orthorhombic Pt₂Rh₃Co₂ (No. 65); r2SCAN; Drude plasma energy ħΩ_p: 5.28 eV; Fermi velocity v_F (rms): 3.91 ×10⁵ m/s; product of resistivity and mean free path: 7.57 ×10⁻¹⁶ Ω m²; min. plasma freq.: 2.04 eV; ω_p,max: 6.32 eV; resistivity–mean free path product along the best axis: 5.29 ×10⁻¹⁶ Ω m²
tetragonal Am₅NaSe₈ (No. 82); r²SCAN+rVV10; Drude plasma energy ħΩ_p: 0.88 eV; Fermi velocity v_F (rms): 0.86 ×10⁵ m/s; product of resistivity and mean free path: 60.8 ×10⁻¹⁶ Ω m²; min. plasma freq.: 0.79 eV; ω_p,max: 0.93 eV; resistivity–mean free path product along the best axis: 56.6 ×10⁻¹⁶ Ω m²
HoCrB4 (Pbam); r2SCAN; Drude plasma energy ħΩ_p: 0.76 eV; Fermi velocity v_F (rms): 2.41 ×10⁵ m/s; product of resistivity and mean free path: 216 ×10⁻¹⁶ Ω m²; min. plasma freq.: 0.63 eV; ω_p,max: 0.81 eV; resistivity–mean free path product along the best axis: 184 ×10⁻¹⁶ Ω m²
orthorhombic AlAu₃Y₂ (No. 69); r2SCAN; Drude plasma energy ħΩ_p: 4.47 eV; Fermi velocity v_F (rms): 5.03 ×10⁵ m/s; product of resistivity and mean free path: 13.7 ×10⁻¹⁶ Ω m²; min. plasma freq.: 4.24 eV; ω_p,max: 4.81 eV; resistivity–mean free path product along the best axis: 11.5 ×10⁻¹⁶ Ω m²
tetragonal Ag₈P (No. 139); r2SCAN; Drude plasma energy ħΩ_p: 4.76 eV; Fermi velocity v_F (rms): 7.53 ×10⁵ m/s; product of resistivity and mean free path: 17.1 ×10⁻¹⁶ Ω m²; min. plasma freq.: 4.74 eV; ω_p,max: 4.81 eV; resistivity–mean free path product along the best axis: 16.4 ×10⁻¹⁶ Ω m²
BaCu2Ga2 (I4/mmm); r2SCAN; Drude plasma energy ħΩ_p: 4.87 eV; Fermi velocity v_F (rms): 6.89 ×10⁵ m/s; product of resistivity and mean free path: 15.4 ×10⁻¹⁶ Ω m²; min. plasma freq.: 4.05 eV; ω_p,max: 5.23 eV; resistivity–mean free path product along the best axis: 13.2 ×10⁻¹⁶ Ω m²
tetragonal Cu₄MgSr₂Ge₃ (No. 115); r2SCAN; Drude plasma energy ħΩ_p: 4.51 eV; Fermi velocity v_F (rms): 5.90 ×10⁵ m/s; product of resistivity and mean free path: 15.9 ×10⁻¹⁶ Ω m²; min. plasma freq.: 4.10 eV; ω_p,max: 4.70 eV; resistivity–mean free path product along the best axis: 14.7 ×10⁻¹⁶ Ω m²
SrCaNi4Si2 (P-6m2); r2SCAN; Drude plasma energy ħΩ_p: 5.29 eV; Fermi velocity v_F (rms): 5.84 ×10⁵ m/s; product of resistivity and mean free path: 11.0 ×10⁻¹⁶ Ω m²; min. plasma freq.: 1.71 eV; ω_p,max: 6.37 eV; resistivity–mean free path product along the best axis: 7.74 ×10⁻¹⁶ Ω m²